{"compound": "SiO2", "space_group": "P6222", "system": "biaxially strained by +1% in the (0001) plane", "method": "non-SCC DFTB (tight binding)", "min. optical phonon freq. at Γ (imag. as negative) [cm-1]": -32.49}
{"compound": "CuAlSSe", "space_group": "R3m", "method": "PBEsol+D3(BJ)", "min. optical phonon freq. at Γ (imag. as negative) [cm-1]": 44.54}
{"compound": "ZnGeN2", "space_group": "R-3m", "method": "PET-OMat-S (machine-learned potential)", "min. optical phonon freq. at Γ (imag. as negative) [cm-1]": 87.16}
{"compound": "K2GeBr6", "space_group": "P21/c", "method": "PET-OMat-S (machine-learned potential)", "min. optical phonon freq. at Γ (imag. as negative) [cm-1]": 27.15}
{"compound": "w-AlN", "system": "biaxially strained by -1.6% in the (0001) plane", "method": "PBEsol+D3(BJ)", "min. optical phonon freq. at Γ (imag. as negative) [cm-1]": 226.7}
{"compound": "LaLuO3", "space_group": "P3m1", "system": "ε_[0001] = -1%, uniaxial", "method": "DFT-PBEsol", "min. optical phonon freq. at Γ (imag. as negative) [cm-1]": 100.9, "⟨ε_∞⟩": 4.795, "long-wavelength refractive index n_∞ averaged over polarisation directions": 2.190, "optical birefringence (extraordinary minus ordinary)": -0.029}
{"compound": "LaYRu4P4", "space_group": "C2/m", "method": "MACE-MPA-0 (machine-learned potential)", "min. optical phonon freq. at Γ (imag. as negative) [cm-1]": 76.32}
{"compound": "HfTa2Nb2N5", "space_group": "I4mm", "method": "MACE-MPA-0 (machine-learned potential)", "min. optical phonon freq. at Γ (imag. as negative) [cm-1]": 60.98}
{"compound": "Cd5HgS6", "space_group": "P3m1", "method": "PET-OMat-S (machine-learned potential)", "min. optical phonon freq. at Γ (imag. as negative) [cm-1]": 22.49}
{"compound": "MgSiN2", "space_group": "R3m", "method": "AM05", "min. optical phonon freq. at Γ (imag. as negative) [cm-1]": 193.8}
{"compound": "SnGe", "space_group": "P63mc", "system": "-1.6% uniaxial strain along [11-20]", "method": "GFN1-xTB (tight binding)", "min. optical phonon freq. at Γ (imag. as negative) [cm-1]": 26.16}
{"compound": "SrSc2SnO6", "space_group": "R32", "method": "SevenNet-0 (machine-learned potential)", "min. optical phonon freq. at Γ (imag. as negative) [cm-1]": -184.1}
{"compound": "Ca2NiWO6", "space_group": "Fm-3m", "method": "DFT-PBEsol", "min. optical phonon freq. at Γ (imag. as negative) [cm-1]": -220.9}
{"compound": "Na2TaVO6", "space_group": "Fm-3m", "system": "under 12 GPa", "method": "PET-MAD-S 1.6+D3(BJ) (machine-learned potential)", "min. optical phonon freq. at Γ (imag. as negative) [cm-1]": -214.6}
{"compound": "fluorite-type CoSi2", "system": "biaxially strained by -0.75% in the (001) plane", "method": "GFN1-xTB (tight binding)", "min. optical phonon freq. at Γ (imag. as negative) [cm-1]": 297.3}
{"compound": "HfPtS4", "space_group": "P-4m2", "method": "SevenNet-0 (machine-learned potential)", "min. optical phonon freq. at Γ (imag. as negative) [cm-1]": -50.09}
{"compound": "rutile SnO2", "system": "ε_[001] = +1%, uniaxial", "method": "DFT (LDA)", "min. optical phonon freq. at Γ (imag. as negative) [cm-1]": 55.98}
{"compound": "GeC7", "space_group": "P-43m", "method": "DFT-PBE", "min. optical phonon freq. at Γ (imag. as negative) [cm-1]": 396.4, "⟨ε_∞⟩": 6.683, "long-wavelength refractive index n_∞ averaged over polarisation directions": 2.585, "optical birefringence (extraordinary minus ordinary)": 0.000}
{"compound": "ordered HgSe0.5Te0.5", "space_group": "P3m1", "method": "DFT-PBE", "min. optical phonon freq. at Γ (imag. as negative) [cm-1]": 16.95}
{"compound": "Ta2NbVO10", "space_group": "Amm2", "method": "PET-MAD-S 1.6 (machine-learned potential)", "min. optical phonon freq. at Γ (imag. as negative) [cm-1]": -166.7}
{"compound": "antiperovskite Ca3NBi", "space_group": "Pm-3m", "method": "DFT-r2SCAN", "min. optical phonon freq. at Γ (imag. as negative) [cm-1]": 101.3}
{"compound": "2H-CuGaO2", "space_group": "P63/mmc", "method": "DFT (LDA)", "min. optical phonon freq. at Γ (imag. as negative) [cm-1]": 51.39}
{"compound": "YGa3Al4N8", "space_group": "Pm", "method": "PET-MAD-S 1.6 (machine-learned potential)", "min. optical phonon freq. at Γ (imag. as negative) [cm-1]": 94.52}
{"compound": "β-CoAl", "system": "biaxially strained by +0.5% in the (110) plane", "method": "DFT-r2SCAN", "min. optical phonon freq. at Γ (imag. as negative) [cm-1]": 338.2}
{"compound": "Ru3IrO8", "space_group": "Cmmm", "method": "GFN1-xTB (tight binding)", "min. optical phonon freq. at Γ (imag. as negative) [cm-1]": 140.2}
{"compound": "TaNbP2", "space_group": "Imm2", "system": "+2% biaxial strain in the (001) plane", "method": "DFT-PBEsol", "min. optical phonon freq. at Γ (imag. as negative) [cm-1]": 151.3}
{"compound": "rock-salt LaAs", "space_group": "Fm-3m", "system": "ε_[111] = +1%, uniaxial", "method": "revPBE+D3(BJ)", "min. optical phonon freq. at Γ (imag. as negative) [cm-1]": 140.9}
{"compound": "MgZnSe2", "space_group": "P3m1", "system": "-1.6% biaxial strain in the (0001) plane", "method": "DFT-PBEsol", "min. optical phonon freq. at Γ (imag. as negative) [cm-1]": 48.11}
{"compound": "Ti3Mo3Al2C4", "space_group": "P-3m1", "method": "SevenNet-l3i5 (machine-learned potential)", "min. optical phonon freq. at Γ (imag. as negative) [cm-1]": 47.83}
{"compound": "HgZn2SeTe2", "space_group": "P3m1", "system": "biaxially strained by -3.6% in the (0001) plane", "method": "Stillinger-Weber (force field)", "min. optical phonon freq. at Γ (imag. as negative) [cm-1]": 40.42}
{"compound": "Ruddlesden-Popper Sr2SnO4", "space_group": "I4/mmm", "method": "DFT-PBEsol", "min. optical phonon freq. at Γ (imag. as negative) [cm-1]": 81.20, "⟨ε_∞⟩": 3.973, "long-wavelength refractive index n_∞ averaged over polarisation directions": 1.993, "optical birefringence (extraordinary minus ordinary)": 0.024}
{"compound": "ordered Sc0.25Al0.75N", "space_group": "Pmm2", "method": "PET-MAD-S 1.6 (machine-learned potential)", "min. optical phonon freq. at Γ (imag. as negative) [cm-1]": 194.2}